DFT results

| crystal | space group | theory | harmonic average of the effective mass of holes over crystal directions [mₑ] |
|---|---|---|---|
| Ga2B2N3As | Pmm2, #25 | DFT (PBE) | 1.173 |